Simulation summary

With r2SCAN+rVV10, we obtain for amorphous Al$_{0.69}$Y$_{0.31}$O$_{1.5}$ (remark: a learned potential made the glass) a density of 3.843 g/cm³, a Young's modulus of 118 GPa, a mean coordination of the cations of 5.03, a mean bond length of 2.001 Å and a formation energy of -3.42 eV/atom.

With r2SCAN with HSE06's shift, we obtain for amorphous Ge$_{0.23}$Sb$_{0.21}$Se$_{0.26}$S$_{0.3}$ (remark: a learned potential made the glass; this method failed a lab check: Tauc gap, between like materials) a theoretical Tauc gap of 1.41 eV.

Calculations on amorphous Mo50B40N10 with DFT-r2SCAN (remark: a learned potential made the glass) yield a density of 8.057 g/cm³, a mean coordination of 10.2, a mean bond length of 2.469 Å and a formation energy of -0.129 eV/atom.

Calculations on amorphous Si$_{0.61}$Ga$_{0.39}$O$_{1.8}$ with r2SCAN+rVV10 (remark: a learned potential made the glass) yield a density of 2.982 g/cm³, a Young's modulus of 64.4 GPa, a mean coordination of the cations of 4.06, a mean bond length of 1.716 Å and a formation energy of -2.58 eV/atom.

With r2SCAN+rVV10, we obtain for amorphous Ge$_{0.15}$Sb$_{0.22}$Te$_{0.13}$Se$_{0.5}$ (remark: a learned potential made the glass) a density of 4.896 g/cm³, a Young's modulus of 17.2 GPa, a mean coordination of 2.57, a mean bond length of 2.566 Å and a formation energy of -0.155 eV/atom.

Calculations on amorphous Ga$_{0.15}$As$_{0.44}$S$_{0.41}$ with r2SCAN+D3 (remark: a learned potential made the glass) yield a formation energy of -0.212 eV/atom.

With DFT-HSE06, we obtain for amorphous Mg65Si35 oxide (remark: a learned potential made the glass) a theoretical gap with tail states of 5.25 eV.

Calculations on amorphous Ge$_{0.21}$Sb$_{0.13}$Te$_{0.26}$S$_{0.4}$ with r2SCAN+rVV10 (remark: a learned potential made the glass) yield a density of 4.261 g/cm³, a Young's modulus of 20.9 GPa, a mean coordination of 2.57, a mean bond length of 2.472 Å and a formation energy of -0.153 eV/atom.

With r2SCAN+rVV10, we obtain for amorphous Ta73La27 oxide (remark: a learned potential made the glass) a density of 7.248 g/cm³, a Young's modulus of 82.2 GPa, a mean coordination of the cations of 6.14, a mean bond length of 2.142 Å and a formation energy of -3.24 eV/atom.

Calculations on amorphous Si$_{0.62}$B$_{0.38}$O$_{1.81}$ with r2SCAN+rVV10 (remark: a learned potential made the glass) yield a density of 2.091 g/cm³, a Young's modulus of 46.2 GPa, a mean coordination of the cations of 3.61, a mean bond length of 1.539 Å and a formation energy of -2.82 eV/atom.

Calculations on amorphous Hf67Sc28Al5 oxynitride with 50% N with r2SCAN+rVV10 (remark: a learned potential made the glass) yield a density of 8.107 g/cm³, a Young's modulus of 149 GPa, a mean coordination of the cations of 5.54, a mean bond length of 2.120 Å and a formation energy of -2.68 eV/atom.

Calculations on amorphous Ge46Se49Te5 with r2SCAN+rVV10 (remark: a learned potential made the glass) yield a density of 4.782 g/cm³, a Young's modulus of 27.1 GPa, a mean coordination of 2.88, a mean bond length of 2.498 Å and a formation energy of -0.128 eV/atom.

Calculations on amorphous Zn62Ge30In8 oxide with DFT-r2SCAN (remark: a learned potential made the glass) yield a static dielectric constant of 11.4.

Calculations on amorphous Sb30Ge10Se36Te24 with r2SCAN with HSE06's shift (remark: a learned potential made the glass; this method failed a lab check: Tauc gap, between like materials) yield a theoretical Tauc gap of 0.984 eV.

Calculations on amorphous hafnium aluminum oxynitride (Al/(Hf+Al) = 0.38, N/(N+O) = 0.5) with r2SCAN with HSE06's shift (remark: a learned potential made the glass) yield a theoretical Tauc gap of 3.55 eV and a refractive index at 633 nm of 2.286.

With r2SCAN with HSE06's shift, we obtain for amorphous Hf$_{0.73}$Lu$_{0.11}$Si$_{0.11}$Ta$_{0.05}$O$_{1.97}$ (remark: a learned potential made the glass) a theoretical Tauc gap of 5.33 eV and a refractive index at 633 nm of 2.041.